{"formula": "2H-WSSe", "xc": "r2SCAN+D3(BJ)", "length of lattice vector a [angstrom]": 3.233, "c-axis length [angstrom]": 12.71, "crystal density [g cm⁻³]": 8.515, "mean distance to the closest neighbouring atom [angstrom]": 2.449, "shortest Se–X distance (X in the first shell) [angstrom]": 2.525, "longest center-to-vertex distance in the Se coordination polyhedron [angstrom]": 2.525}
{"formula": "Hf5SiN8", "sg": "I-4", "case": "at 4 GPa", "xc": "PBE", "length of lattice vector a [angstrom]": 7.358, "c-axis length [angstrom]": 6.579, "crystal density [g cm⁻³]": 9.627, "mean distance to the closest neighbouring atom [angstrom]": 1.930, "shortest N–X distance (X in the first shell) [angstrom]": 1.790, "longest center-to-vertex distance in the N coordination polyhedron [angstrom]": 2.144}
{"formula": "Mn3Co3Sn2", "sg": "P-4m2", "case": "-2.4% (001) biaxial strain", "xc": "PBEsol", "length of lattice vector a [angstrom]": 3.635, "c-axis length [angstrom]": 7.895, "crystal density [g cm⁻³]": 9.216, "mean distance to the closest neighbouring atom [angstrom]": 2.571, "shortest Sn–X distance (X in the first shell) [angstrom]": 2.570, "longest center-to-vertex distance in the Sn coordination polyhedron [angstrom]": 2.710}
{"formula": "Na4Tl2Cr2O7", "sg": "P2/c", "xc": "PBE+U", "length of lattice vector a [angstrom]": 8.406, "unit cell dimension b [angstrom]": 5.891, "c-axis length [angstrom]": 11.18, "angle β between the conventional lattice vectors a and c [°]": 113.9}
{"formula": "CoAl2", "sg": "I4/mmm", "xc": "PBE", "length of lattice vector a [angstrom]": 3.044, "c-axis length [angstrom]": 8.346, "crystal density [g cm⁻³]": 4.848, "mean distance to the closest neighbouring atom [angstrom]": 2.506}
{"formula": "Al3B5N6P2", "sg": "P3m1", "xc": "r2SCAN+rVV10", "length of lattice vector a [angstrom]": 2.950, "c-axis length [angstrom]": 27.89, "crystal density [g cm⁻³]": 2.220, "mean distance to the closest neighbouring atom [angstrom]": 1.706}
{"formula": "ordered Sn0.25Si0.75O2", "sg": "Cmmm", "xc": "r²SCAN", "length of lattice vector a [angstrom]": 6.021, "unit cell dimension b [angstrom]": 6.212, "c-axis length [angstrom]": 5.658, "crystal density [g cm⁻³]": 5.194, "mean distance to the closest neighbouring atom [angstrom]": 1.805, "shortest O–X distance (X in the first shell) [angstrom]": 1.761}
{"formula": "CuInSe2", "sg": "P-4m2", "case": "at 1.5 GPa", "xc": "PBEsol", "length of lattice vector a [angstrom]": 4.072, "c-axis length [angstrom]": 5.696, "crystal density [g cm⁻³]": 5.914, "mean distance to the closest neighbouring atom [angstrom]": 2.434, "shortest In–X distance (X in the first shell) [angstrom]": 2.600, "longest center-to-vertex distance in the In coordination polyhedron [angstrom]": 2.600, "measured": "CuInSe2 (chalcopyrite, I-42d) at ambient pressure: density 5.77 g/cm³"}